Simulation summary

| Compound | Symmetry | Case | Functional | Remark | Result | experiment |
|---|---|---|---|---|---|---|
| A15 Ta3Au | - | W substituting for Ta, 1/24 substitution | MACE-MPA-0 (machine-learned potential) | - | substitution energy E_sub 0.22 eV | - |
| trigonal Mg3Y3PdCuGa | P3, #143 | - | TASK | - | electronic density of states near the Fermi level (within about 0.4 eV) 0.628 states/eV per atom | - |
| tetragonal ordered BaIn2.5Ga1.5 | P-4m2, #115 | - | HSE06 | - | electronic density of states near the Fermi level (within about 0.4 eV) 0.239 states/eV per atom | - |
| tetragonal TiNi6Ge | P4/mmm, #123 | neutral Ge monovacancy, pure-element reservoirs, 32-atom supercell | MS-B86bl | doubtful: it includes the strain energy of another functional's geometry | ΔE_f 3.11 eV | - |
| hexagonal SrAgP | P63/mmc, #194 | (11-20)-oriented surface, film thickness 4.4 Å | PBEsol | - | conduction band minimum below the vacuum level 2.95 eV | - |
| tetragonal CaRh2GaSi | P4/nmm, #129 | Zn substituting for Ga, 1/6 substitution | PBEsol | doubtful: it relaxed to a cell whose proportions differ from the given one's by over 8% | electronic density of states near the Fermi level (within about 0.4 eV) 0.365 states/eV per atom | - |
| monoclinic K2PbSn2Se4 | C2/m, #12 | Ge substituting for Sn, 1/12 substitution | r2SCAN | - | substitution energy E_sub 0.39 eV | - |
| rhombohedral VRu3Te6 | R-3, #148 | - | AM05 | - | calculated E_gap 0.00 eV | - |
| monoclinic ZrReSe4 | C2/m, #12 | - | HSE06 | - | calculated E_gap 0.00 eV | - |
| Ge2TeS2 | Cc | neutral Te vacancy, 30-atom cell | r2SCAN0 | - | calculated maximum gap around the Fermi energy 2.824 eV; calculated HOMO-LUMO gap 2.824 eV | - |
| MgVCo2 | P4/mmm | (110) surface, 4.0 Å film | PBEsol+DMFT | - | largest long-lived d-shell local moment in the paramagnetic state 0.336 μB; largest instantaneous d-shell magnetic moment 1.986 μB; quasiparticle mass enhancement 1.524 | - |
| trigonal In5GaP4As2 | P3m1, #156 | - | r2SCAN | - | lattice parameter a 4.162 angstrom; lattice parameter c 20.55 angstrom | - |
| rhombohedral LaAlO3 | - | As substituting for O, 1/24 substitution | r2SCAN | - | calculated maximum gap around the Fermi energy 1.990 eV; calculated HOMO-LUMO gap 0.412 eV | undoped LaAlO3 (perovskite, R-3c): band gap = 5.6 eV |
| orthorhombic LiMgInO3 | Imm2, #44 | (010)-oriented surface, film thickness 4.3 Å | HSEsol | - | E_vac − E_VBM 6.28 eV | - |
| tetragonal LuPO4 | I41/a, #88 | (001)-oriented surface, film thickness 13.7 Å | r2SCAN | - | E_vac − E_VBM 7.61 eV | - |
| triclinic Ba4Sn3SiGe4 | P1, #1 | - | r2SCAN | - | electronic density of states near the Fermi level (within about 0.4 eV) 0.143 states/eV per atom; BaSiGe–BaSnGe mixing energy (P2/c endmembers as reference) 9.783 meV/atom | - |